transition-state theory on HSE06-D3(BJ)//r2SCAN+rVV10 predicts that the reaction O-H* + Ru(tmm)(CO)3 → O-Ru(CO)3(tmm·H)* (Ru(tmm)(CO)3 = tricarbonyl(trimethylenemethane)ruthenium) at a full inhibitor layer of CF3COOH (bound by CF3COOH + OH* → C2O2F3* + H2O; 3.4 per nm²), less one molecule per cell, on amorphous SiO2 with 4.1 OH per nm² (1.45 nm² cell, gas at 10 Pa) (remark: not checked against measurements; from a constrained structure, not a true saddle; one patch of a glass that a learned potential made; the slab has a lower form; with estimated vibrations) has an Arrhenius parameter Ea for the rate constant from the adsorbed state at 250 °C of 1.28 eV, a log10 of the surface reaction rate constant relative to the adsorbed state, k in s⁻¹, T = 250 °C of -0.4, a log10 of the backward rate constant (s⁻¹) at 250 °C of 4.5 and a log10 of the one-way (forward) rate per site in s⁻¹ at 250 °C, with no reverse reaction of -9.1.
transition-state theory on r2SCAN+rVV10 gives the reaction O-H* + HfI4 → O-HfI3* + HI on non-crystalline Ta2O5 with 4.7 surface OH groups per square nanometer (surface cell area 1.27 nm², p = 10 Pa) (remark: this method missed its lab check on sticking probabilities; includes a surface proton's move; one patch of a glass that a learned potential made; the slab has a lower form) an Arrhenius parameter Ea for the rate constant from the adsorbed state at 250 °C of 0.73 eV, a log10 of the prefactor of the reaction from the adsorbed state in s⁻¹ at 250 °C of 11.5 and a log10 of the surface reaction rate constant relative to the adsorbed state, k in s⁻¹, T = 250 °C of 4.5.
transition-state theory on r2SCAN+rVV10 gives the reaction O-H* + Mo(NtBu)2(NMe2)2 → O-Mo(NtBu)2(NMe2)* + HNMe2 (Mo(NtBu)2(NMe2)2 = bis(tert-butylimido)bis(dimethylamido)molybdenum) at a full inhibitor layer of acetylacetone (enol) (bound by Hacac + OH* → C5H7O2* + H2O; 3.6 per nm²), less one molecule per cell, on non-crystalline Al2O3 with 7.2 surface OH groups per square nanometer (surface cell area 1.11 nm², p = 10 Pa) (remark: not checked against measurements; a lower path may exist; crowded by its periodic images; one patch of a glass that a learned potential made; the slab has a lower form; with estimated vibrations) an Arrhenius parameter Ea for the rate constant from the adsorbed state at 250 °C of 1.90 eV, a log10 of the prefactor of the reaction from the adsorbed state in s⁻¹ at 250 °C of 8.4 and a log10 of the surface reaction rate constant relative to the adsorbed state, k in s⁻¹, T = 250 °C of -9.9.
transition-state theory on rev-vdW-DF2//r2SCAN+rVV10 predicts that the reaction Ru(tmm)(CO)3 → C7H5O3Ru* + H* (by C-H scission; Ru(tmm)(CO)3 = tricarbonyl(trimethylenemethane)ruthenium) at a full inhibitor layer of bis(dimethylamino)dimethylsilane (bound by SiMe2(NMe2)2 → SiC6H17N2* + ½ H2; 1.9 per nm²) on Ru (0001), bare (surface cell area 1.57 nm², p = 10 Pa) (remark: not checked against measurements; an unconfirmed saddle; the inhibitors move aside, over an unknown barrier; with estimated vibrations) has an Arrhenius parameter Ea for the rate constant from the adsorbed state at 250 °C of 0.92 eV, a log10 of the surface reaction rate constant relative to the adsorbed state, k in s⁻¹, T = 250 °C of 3.5, a log10 of the backward rate constant (s⁻¹) at 250 °C of 6.5 and a log10 of the reactive sticking coefficient at 250 °C of -11.3.
transition-state theory on rev-vdW-DF2//r2SCAN+rVV10 predicts that the reaction N-H* + HfCl4 → N-HfCl3* + HCl at a full inhibitor layer of trichloro(propyl)silane (bound by Si(nPr)Cl3 + H* → SiC3H7Cl2* + HCl; 2.6 per nm²) on amorphous Si3N4 with 4.3 NH2 and 4.3 NH per nm² (1.16 nm² cell, gas at 10 Pa) (remark: not checked against measurements; an unconfirmed saddle; its edge-sharing tetrahedra may be unusually reactive; one patch of a glass that a learned potential made; the slab has a lower form; with estimated vibrations) has an Arrhenius parameter Ea for the rate constant from the adsorbed state at 250 °C of 2.10 eV, a log10 of the surface reaction rate constant relative to the adsorbed state, k in s⁻¹, T = 250 °C of -7.1, a log10 of the backward rate constant (s⁻¹) at 250 °C of 3.9 and a log10 of the reactive sticking coefficient at 250 °C of -20.6.
transition-state theory on rev-vdW-DF2//r2SCAN+rVV10 predicts that the reaction [C4H8O]H* + Hf(NMe2)4 → [C4H8O]Hf(NMe2)3* + HNMe2 (Hf(NMe2)4 = tetrakis(dimethylamido)hafnium) at a full inhibitor layer of butanal (bound by butanal + H* → C4H9O*; 3.0 per nm²) on hydroxylated m-ZrO2(-111) with 4.5 bridging OH/nm² (surface cell area 1.33 nm², p = 10 Pa) (remark: not checked against measurements; from a constrained structure, not a true saddle; the top may be a constrained point on the way into the layer; with estimated vibrations) has an Arrhenius parameter Ea for the rate constant from the adsorbed state at 250 °C of 0.90 eV, a log10 of the surface reaction rate constant relative to the adsorbed state, k in s⁻¹, T = 250 °C of -0.9, a log10 of the backward rate constant (s⁻¹) at 250 °C of 3.2 and a log10 of the reactive sticking coefficient at 250 °C of -14.7.
transition-state theory on HSE06-D3(BJ)//r2SCAN+rVV10 predicts that the reaction O-H* + Hf(OtBu)4 → O-Hf(OtBu)3* + tBuOH (Hf(OtBu)4 = tetrakis(tert-butoxo)hafnium) at a full inhibitor layer of aniline (bound by aniline + OH* → C6H6N* + H2O; 4.2 per nm²) on non-crystalline HfO2 with 6.7 surface OH groups per square nanometer (surface cell area 1.19 nm², p = 10 Pa) (remark: not checked against measurements; a surface atom is drawn up, over an unknown barrier; an unconfirmed saddle; crowded by its periodic images; one patch of a glass that a learned potential made; with estimated vibrations) has an Arrhenius parameter Ea for the rate constant from the adsorbed state at 250 °C of 2.56 eV and a log10 of the surface reaction rate constant relative to the adsorbed state, k in s⁻¹, T = 250 °C of -15.9.
transition-state theory on optB88-vdW//r2SCAN+rVV10 predicts that the reaction MoO2Cl2 → MoO2Cl2* (between the inhibitors) at a full inhibitor layer of 1-hexyne (bound by BuCCH → C6H9* + ½ H2; 5.6 per nm²), less one molecule per cell, on bare TiN(100) (1.78 nm² cell, gas at 10 Pa) (remark: not checked against measurements; from a constrained structure, not a true saddle; the top may be a constrained point on the way into the layer; with estimated vibrations) has an Arrhenius parameter Ea for the rate constant from the adsorbed state at 400 °C of 0.42 eV, a log10 of the surface reaction rate constant relative to the adsorbed state, k in s⁻¹, T = 400 °C of 9.0, a log10 of the backward rate constant (s⁻¹) at 400 °C of -14.4 and a log10 of the reactive sticking coefficient at 400 °C of -2.7.
transition-state theory on rev-vdW-DF2//r2SCAN+rVV10 predicts that the reaction Ta(NtBu)(NMe2)3 → Ta(NtBu)(NMe2)2* + NMe2* (Ta(NtBu)(NMe2)3 = (tert-butylimido)tris(dimethylamido)tantalum) at a full inhibitor layer of (dimethylamino)trimethylsilane (bound by SiMe3(NMe2) → SiC5H14N* + ½ H2; 2.0 per nm²), less one molecule per cell, on bare W(110) (1.48 nm² cell, gas at 10 Pa) (remark: not checked against measurements; with estimated vibrations) has an Arrhenius parameter Ea for the rate constant from the adsorbed state at 250 °C of 0.64 eV, a log10 of the surface reaction rate constant relative to the adsorbed state, k in s⁻¹, T = 250 °C of 6.9, a log10 of the backward rate constant (s⁻¹) at 250 °C of 6.7 and a log10 of the one-way (forward) rate per site in s⁻¹ at 250 °C, with no reverse reaction of 3.6.
transition-state theory on ωB97M-V//r2SCAN+rVV10 predicts that the reaction [C4H9S]* + MoO2Cl2 → Cl* + [C4H9S]MoO2Cl at a full inhibitor layer of butanethiol (bound by BuSH + OH* → C4H9S* + H2O; 4.1 per nm²), less one molecule per cell, on amorphous WO3 surface bearing 4.1 OH groups per square nanometer, a model of the native oxide on W metal (surface cell area 1.46 nm², p = 10 Pa) (remark: not checked against measurements; from a constrained structure, not a true saddle; one patch of a glass that a learned potential made; with estimated vibrations) has an Arrhenius parameter Ea for the rate constant from the adsorbed state at 400 °C of 0.94 eV, a log10 of the surface reaction rate constant relative to the adsorbed state, k in s⁻¹, T = 400 °C of 6.2 and a log10 of the reactive sticking coefficient at 400 °C of -5.5.
transition-state theory on rev-vdW-DF2//r2SCAN+rVV10 gives the reaction AlMe2(OiPr) → C5H12AlO* + H* (by C-H scission; AlMe2(OiPr) = isopropoxodimethylaluminium) on bare Co(0001) (0.84 nm² cell, gas at 10 Pa) (remark: this method missed its lab check on sticking probabilities; with estimated vibrations) an Arrhenius parameter Ea for the rate constant from the adsorbed state at 250 °C of 0.19 eV, a log10 of the surface reaction rate constant relative to the adsorbed state, k in s⁻¹, T = 250 °C of 10.3, a log10 of the backward rate constant (s⁻¹) at 250 °C of 4.1 and a log10 of the reactive sticking coefficient at 250 °C of 0.0.
transition-state theory on r2SCAN+rVV10 predicts that the reaction MoOF4 → MoOF3* + F* at a full inhibitor layer of aniline (bound by aniline → C6H6N* + ½ H2; 2.6 per nm²) on Mo (110), bare (surface cell area 1.54 nm², p = 10 Pa) (remark: not checked against measurements; each molecule is taken to wait as the bound ion; the adsorbed precursor is ionized, so this holds only at about one per cell; the inhibitors move aside, over an unknown barrier; the top may be a constrained point on the way into the layer; with estimated vibrations) has an Arrhenius parameter Ea for the rate constant from the adsorbed state at 400 °C of 1.24 eV, a log10 of the prefactor of the reaction from the adsorbed state in s⁻¹ at 400 °C of 12.0, a log10 of the surface reaction rate constant relative to the adsorbed state, k in s⁻¹, T = 400 °C of 2.7 and a log10 of the one-way (forward) rate per site in s⁻¹ at 400 °C, with no reverse reaction of 2.6.
transition-state theory on ωB97M-V//r2SCAN+rVV10 predicts that the reaction N-H* + MoOF4 → N-MoOF3* + HF on AlN(0001) with a mixed 3:1 NH2:NH3 termination, one group on every top Al atom (surface cell area 1.00 nm², p = 10 Pa) (remark: r2SCAN+rVV10 missed its lab check on sticking probabilities; an unconfirmed saddle; includes a surface proton's move; other bonds change too; the polar slab has an unscreened field; the saddle may be that of another motion; with estimated vibrations) has an Arrhenius parameter Ea for the rate constant from the adsorbed state at 250 °C of 0.87 eV and a log10 of the surface reaction rate constant relative to the adsorbed state, k in s⁻¹, T = 250 °C of 6.2.
transition-state theory on r2SCAN+rVV10 predicts that the reaction HfCp(NMe2)3 → C11H22HfN3* + H* (by C-H scission; HfCp(NMe2)3 = (cyclopentadienyl)tris(dimethylamido)hafnium) at a full inhibitor layer of butyl(dimethylamino)dimethylsilane (bound by SiMe2(nBu)(NMe2) → SiC8H20N* + ½ H2; 1.3 per nm²) on bare Cu(111) (1.48 nm² cell, gas at 10 Pa) (remark: not checked against measurements; with estimated vibrations) has an Arrhenius parameter Ea for the rate constant from the adsorbed state at 250 °C of 1.09 eV, a log10 of the prefactor of the reaction from the adsorbed state in s⁻¹ at 250 °C of 12.7, a log10 of the surface reaction rate constant relative to the adsorbed state, k in s⁻¹, T = 250 °C of 2.3 and a log10 of the reactive sticking coefficient at 250 °C of -9.1.
transition-state theory on r2SCAN+rVV10 predicts that the reaction Si-H* + Ru(cymene)(chd) → Si-Ru(cymene)(chd·H)* (Ru(cymene)(chd) = (1,3-cyclohexadiene)(p-cymene)ruthenium) on dimerized Si(100)-(2×1) surface saturated with one H atom per dimer atom (surface cell area 1.18 nm², p = 10 Pa) (remark: this method missed its lab check on sticking probabilities; a lower path may exist; crowded by its periodic images; the saddle covers only part of the step; with estimated vibrations) has an Arrhenius parameter Ea for the rate constant from the adsorbed state at 250 °C of 1.47 eV, a log10 of the prefactor of the reaction from the adsorbed state in s⁻¹ at 250 °C of 13.3, a log10 of the surface reaction rate constant relative to the adsorbed state, k in s⁻¹, T = 250 °C of -0.8 and a log10 of the one-way (forward) rate per site in s⁻¹ at 250 °C, with no reverse reaction of -8.7.
transition-state theory on r2SCAN+rVV10 predicts that the reaction O-[C3H9Si]* + MoO2Cl2 → O-MoO2Cl* + [C3H9Si]Cl at a full inhibitor layer of (dimethylamino)trimethylsilane (bound by SiMe3(NMe2) + H* → SiC3H9* + C2H7N; 3.4 per nm²) on amorphous InGaZnO4 with 6.9 OH per nm² (1.16 nm² cell, gas at 10 Pa) (remark: not checked against measurements; one patch of a glass that a learned potential made; the slab has a lower form; with estimated vibrations) has an Arrhenius parameter Ea for the rate constant from the adsorbed state at 400 °C of 2.02 eV, a log10 of the prefactor of the reaction from the adsorbed state in s⁻¹ at 400 °C of 10.3, a log10 of the surface reaction rate constant relative to the adsorbed state, k in s⁻¹, T = 400 °C of -4.8, a log10 of the backward rate constant (s⁻¹) at 400 °C of 10.0 and a log10 of the reactive sticking coefficient at 400 °C of -19.9.